Computed values

Crystal & System & Method & Remark & Barrier height [eV] & Energy change of reaction, with the products still adsorbed [eV] & Overall reaction energy to the desorbed, non-interacting products [eV] & by-product desorption energy [eV] \\
\hline
a-SiO₂ (4.1 OH/nm²) & reaction C2H3O2* + H* → AcOH at a full inhibitor layer of acetic acid (bound by AcOH + OH* → C2H3O2* + H2O; 3.4 per nm²), 1.45 nm² of surface per supercell & HSE06-D3(BJ)//r²SCAN+rVV10 & r2SCAN+rVV10 missed its lab check on layers' densities and losses; one patch of a glass that a learned potential made; the slab has a lower form & 1.57 & 0.88 & 1.64 & 0.76 \\